DFT results

AgMg5O6 (C2/m) by r2SCAN => volume 9.9 Å³/atom
TiMnPd₂ (I4/mmm) by r2SCAN => volume 15.0 Å³/atom
ZrTi₃Zn (Cmcm) by r2SCAN => volume 17.9 Å³/atom
BaPtZnGa (R3m) by r2SCAN => volume 24.5 Å³/atom
HfTiMoCu (F4̄3m) by r2SCAN => volume 16.2 Å³/atom
Ca₂Pd₃Au (R3̄m) by r2SCAN => volume 19.4 Å³/atom
Co₄Ni₄Pt₅ (I4/m) by r2SCAN => volume 12.7 Å³/atom
RbMnSn₂Cl₈ (P1̄) by r2SCAN+U+rVV10 => volume 27.1 Å³/atom